Q: What does SCAN give for HfO2 (space group Pca21) (+3% biaxial strain in the (001) plane, other dimensions held)?
A: The computed energy gap is 5.06 eV.
In the lab, unstrained HfO2 (monoclinic, P21/c) shows a band gap of 5.7 eV.

Q: What does rev-vdW-DF2 give for α-SnSe (space group Pnma) (+1.5% uniaxial strain along [100], other dimensions held)?
A: The ⟨d_NN⟩ is 2.784 Å, the min. Se–1NN distance is 2.784 Å and the longest Se–X distance (X = first-shell neighbor) is 2.841 Å.

Q: What does DFT (PBEsol) give for Zn₃MgHg₂Se₆ (space group P1) (ordered P1 structure with 43% unlike-atom pairs)?
A: The volume per atom is 25.0 Å^3/atom.

Q: What does DFT (PBEsol) give for TaNbO5 (space group P1) (P1 order with 67% unlike pairs) (remark: doubtful: it includes the strain energy of another functional's geometry)?
A: The total-energy difference E − E(ordered Pm) is -2.605 meV/atom.

Q: What does GW (G₀W₀@PBE) give for β-strontium carbodiimide?
A: The computed minimum direct energy gap is 5.932 eV.

Task: estimate the DFT (PBEsol) result for zinc-blende AlAs (space group F-43m) (-1.6% biaxial strain in the (110) plane) (remark: doubtful: the result may have an error that comes from the set-up or the analysis).
Answer: CBM effective mass 0.32 m0
Experiment gives unstrained AlAs (zinc blende, F-43m) an electron mass of 0.71 m_e (density-of-states).

Task: estimate the rVV10 result for TeMo₃O₁₂ (space group Pm).
Answer: volume per atom 12.8 Å^3/atom

Task: estimate the GLLB-SC result for BiZrBaNaO₆ (space group F-43m).
Answer: CBM effective mass 0.40 m0

Q: What does SevenNet-0 (machine-learned potential) give for a 2D form of stannic selenide (strained +1% along both in-plane axes)?
A: The lowest optical phonon frequency at Γ (imaginary shown as negative) is 107.9 1/cm.

Q: What does DFT (PBEsol) give for RbNbSe3 (space group Amm2)?
A: The mass density is 5.097 g cm⁻³, the ⟨d_NN⟩ is 2.626 Å, the length of lattice vector a is 4.837 Å, the lattice parameter b is 7.269 Å, the length of lattice vector c is 7.697 Å and the average distance from the Se site to its first coordination shell is 2.461 Å.

Task: estimate the optB88-vdW result for CoCdS₂ (space group R3m).
Answer: electronic density of states near the Fermi level (within about 0.2 eV) 0.580 states/eV per atom, average Fermi velocity 2.543 10⁵ m/s, spin polarization near the Fermi level -19.23 % and largest on-site spin moment 1.797 μ_B

Task: estimate the EAM (force field) result for AlFe₂Mo (space group I4/mmm) (remark: doubtful).
Answer: VRH shear modulus G 55.03 GPa, VRH-averaged elastic modulus E 146.7 GPa, ν (Hill average) 0.333, longitudinal sound velocity v_l (polycrystalline) 5.556 km s⁻¹, transverse sound velocity v_t of the polycrystalline aggregate 2.779 km s⁻¹ and θ_D^el 388.2 K

Task: estimate the DFT (PBEsol) result for CSi₂O₆ (space group C2).
Answer: volume per atom 10.3 Å^3/atom

Task: estimate the PET-OMat-S+D3(BJ) (machine-learned potential) result for ordered Ga₀.₅Al₀.₅N (space group P3m1).
Answer: volume per atom 11.0 Å^3/atom

Q: What does optB88-vdW give for ordered Mg₀.₅Hg₀.₅Te₅ (space group C2/m) (P = 2 GPa)?
A: The computed energy gap is 0.00 eV.

Task: estimate the PET-MAD-S 1.6 (machine-learned potential) result for ordered Sn₀.₂₅Ge₀.₆₂₅Si₀.₁₂₅ (space group P3m1).
Answer: formation energy per atom 0.08 eV/atom